tetragonal silver lanthanum molybdate (space group I-4)
functional: DFT (r2SCAN)
maximum longitudinal piezoelectric stress coefficient: 0.20 C m⁻²
maximum longitudinal piezoelectric strain coefficient: 4.7 pC/N
max. shear d coefficient: 10.6 pC/N
abs(dh): 0.0 pC/N
longitudinal piezoelectric g constant maximised over direction: 40.5 mV m/N
largest electromechanical coupling k_t²: 0.3 %

monoclinic Be2Ge2As3P (space group C2)
functional: DFT (r2SCAN)
maximum longitudinal piezoelectric stress coefficient: 0.19 C m⁻²
maximum longitudinal piezoelectric strain coefficient: 1.2 pC/N
max. shear d coefficient: 2.0 pC/N
abs(dh): 0.4 pC/N
longitudinal piezoelectric g constant maximised over direction: 11.8 mV m/N
largest electromechanical coupling k_t²: 0.2 %

La2AgCuO2Te2 (space group P-4m2)
functional: DFT (r2SCAN)
maximum longitudinal piezoelectric stress coefficient: 0.62 C m⁻²
abs(dh): 0.0 pC/N
largest electromechanical coupling k_t²: 2.0 %

orthorhombic Nd3TaO7 (space group C2221)
functional: DFT (r2SCAN)
maximum longitudinal piezoelectric stress coefficient: 0.15 C m⁻²
maximum longitudinal piezoelectric strain coefficient: 0.9 pC/N
max. shear d coefficient: 3.3 pC/N
abs(dh): 0.0 pC/N
longitudinal piezoelectric g constant maximised over direction: 4.1 mV m/N
largest electromechanical coupling k_t²: 0.0 %

SrNi2V2O8 (space group I41cd)
functional: r²SCAN+U and HSE06
maximum longitudinal piezoelectric stress coefficient: 0.76 C m⁻²
maximum longitudinal piezoelectric strain coefficient: 5.4 pC/N
max. shear d coefficient: 4.4 pC/N
abs(dh): 4.6 pC/N
longitudinal piezoelectric g constant maximised over direction: 43.3 mV m/N
largest electromechanical coupling k_t²: 3.1 %

Ba5(BO3)3Br (space group C2221)
functional: DFT (r2SCAN)
maximum longitudinal piezoelectric stress coefficient: 0.11 C m⁻²
maximum longitudinal piezoelectric strain coefficient: 3.0 pC/N
max. shear d coefficient: 21.9 pC/N
abs(dh): 0.0 pC/N
longitudinal piezoelectric g constant maximised over direction: 27.7 mV m/N
largest electromechanical coupling k_t²: 0.1 %

orthorhombic Ca2BiNbO6 (space group Cmc21)
functional: DFT (r2SCAN)
maximum longitudinal piezoelectric stress coefficient: 0.08 C m⁻²
maximum longitudinal piezoelectric strain coefficient: 2.0 pC/N
max. shear d coefficient: 11.2 pC/N
abs(dh): 5.0 pC/N
longitudinal piezoelectric g constant maximised over direction: 17.8 mV m/N
largest electromechanical coupling k_t²: 0.2 %

rhombohedral GeP2S6 (space group R3)
functional: r²SCAN+rVV10 and r²SCAN
maximum longitudinal piezoelectric stress coefficient: 0.28 C m⁻²
maximum longitudinal piezoelectric strain coefficient: 4.7 pC/N
max. shear d coefficient: 9.3 pC/N
abs(dh): 1.0 pC/N
longitudinal piezoelectric g constant maximised over direction: 40.1 mV m/N
largest electromechanical coupling k_t²: 0.6 %

hexagonal La3MnGaSe7 (space group P63)
functional: r²SCAN+rVV10 and HSE06
maximum longitudinal piezoelectric stress coefficient: 1.60 C m⁻²
maximum longitudinal piezoelectric strain coefficient: 64.2 pC/N
max. shear d coefficient: 70.3 pC/N
abs(dh): 11.9 pC/N
longitudinal piezoelectric g constant maximised over direction: 203 mV m/N
largest electromechanical coupling k_t²: 17.5 %

hexagonal Ba3MgTiWO9 (space group P63mc)
functional: DFT (r2SCAN)
maximum longitudinal piezoelectric stress coefficient: 0.30 C m⁻²
maximum longitudinal piezoelectric strain coefficient: 1.4 pC/N
max. shear d coefficient: 1.5 pC/N
abs(dh): 0.7 pC/N
longitudinal piezoelectric g constant maximised over direction: 7.0 mV m/N
largest electromechanical coupling k_t²: 0.2 %

rhombohedral Ge2SeS (space group R3m)
functional: r²SCAN+rVV10 and r²SCAN
maximum longitudinal piezoelectric stress coefficient: 0.63 C m⁻²
maximum longitudinal piezoelectric strain coefficient: 95.2 pC/N
max. shear d coefficient: 93.8 pC/N
abs(dh): 52.4 pC/N
longitudinal piezoelectric g constant maximised over direction: 709 mV m/N
largest electromechanical coupling k_t²: 25.3 %

CuFeP2O7 (space group P1)
functional: PBEsol+U
maximum longitudinal piezoelectric stress coefficient: 0.28 C m⁻²
maximum longitudinal piezoelectric strain coefficient: 4.3 pC/N
max. shear d coefficient: 12.2 pC/N
abs(dh): 0.2 pC/N
longitudinal piezoelectric g constant maximised over direction: 32.5 mV m/N
largest electromechanical coupling k_t²: 0.3 %